Simulation summary

monoclinic HfO2 in P21/c, Lu on Hf's site next to Ta on Hf's site, in its lowest form at each charge by DD-r²SCAN (remark: not checked against measurements) -> relaxation volume in charge state 0 1.2 Å³, strain derivative of the formation energy in charge state 0 under tensile biaxial strain in the (001) plane -20 meV/%, dE_f/dε (uniaxial stress ∥ [100], tensile ε > 0, q = 0) -8 meV/%
4H-SiC, H-Sc pair (H_i–Sc_Si), quasi-cubic (k) Si site, total magnetic moment 1 μB for q = -1 and 0 μB for q = -2, metastable configuration for q = -1 by HISS + one-dimensional multiphonon theory with HSE06 coupling (remark: one charge is never the lowest (negative U); such values missed their lab check badly, and real capture can be far faster) -> direct non-radiative multiphonon capture cross-section for electrons at 300 K, defect initially in charge state -1 2.4e-18 cm²